Computed values

r²SCAN+rVV10//rev-vdW-DF2 run on Al(CH₃CH(CH₂)CH₃) adspecies on the (110) surface of Al/Ir-terminated IrAl (remark: the same calculation in rev-vdW-DF2 missed its lab check) finished: energy of formation from Al(s), CH₄(g) and H₂(g) = 0.63 eV
DFT-PBEsol run on iridium (Ir) in Fm-3m, C atoms dispersed at random in the lattice interstices, 2.9 per 100 lattice sites finished: typical C–C nearest-neighbor distance = 4.65 Å, typical separation of C from its nearest Ir neighbour = 2.03 Å, typical Ir–Ir nearest-neighbor distance = 2.66 Å
r²SCAN-D4//ωB97X-D3(BJ) run on gas-phase dissociative electron attachment e⁻ + GaMeBr2 → GaMeBr + Br⁻ (remark: not checked against measurements) finished: thermochemical threshold at 0 K = 0.44 eV
PBEsol ΔSCF on r²SCAN+rVV10 geometries run on bare Ru(0001) surface, C atom (bonded to 2 H and C, and to 2 Ru of the surface; one of 2 alike) of intact adsorbed C2H4, coverage 0.99 per nm² (remark: not checked against measurements) finished: C 1s core-level shift relative to C bonded to 2 H and one C in gas-phase C₂H₄ after adding the work function of the adsorbate-free surface = -1.35 eV